AgZnPO4 in I-4, +1.6% biaxial strain in the (001) plane, other dimensions held by DFT-PBEsol → lowest optical phonon at the zone centre (negative if imaginary) 61.80 cm⁻¹, mean electronic relative permittivity 3.132, long-wavelength refractive index (mean over directions) 1.770, birefringence (extraordinary less ordinary index) -0.015
W-Ru-Ir compound WRuIr2 in P4/mmm, No. 123 by DFT (LDA) → density of states within about 0.2 eV of the Fermi level 0.506 states/eV per atom, mean Fermi velocity 5.500 10⁵ m/s